When the point defect V_{Sb}⁰ (next to 1 Se and 5 Te) in Sb₄SeTe₅ (P-1, No. 2) (30-atom cell, from the pure elements) is calculated with DFT-LDA (remark: doubtful: it includes the strain energy of another functional's geometry), the E_form is 2.02 eV.
When the point defect V_{Al}⁰ (site 3 of 3) in Ta₃Al₃N₈ (Pm, No. 6) (42-atom cell) is calculated with DFT (PBEsol), the average outward displacement of the defect's nearest neighbors is 0.248 Å and the max. displacement of host atoms is 0.416 Å.